Calculated properties

crystal; case; method; remark; q for all E_F within the Si band gap [e]
N on Si's site near the interface of HfO2 on Si(001); 1.8 Å into the Si from interface 1, the upper (001) face of Si against HfO2; r2SCAN meta-GGA; "one site in one model; shallow levels aren't counted; includes a wider rearrangement of the stack"; -1